TaTiN3 (R-3) by TASK -> theoretical TASK band gap indirectness (E_dir − E_g) 0.06 eV
W2Ba3O9 (R-3c) by TASK -> theoretical TASK band gap indirectness (E_dir − E_g) 0.05 eV